Simulation summary

V_S (q = 0) (next to 4 Cd) in cubic ordered Cd₀.₅Zn₀.₅S (F4̄3m) (vs. pure elements, 32 atoms/cell) was studied in r²SCAN+D3(BJ) (remark: doubtful: it includes the strain energy of another functional's geometry), where its defect formation energy equals 2.4 eV.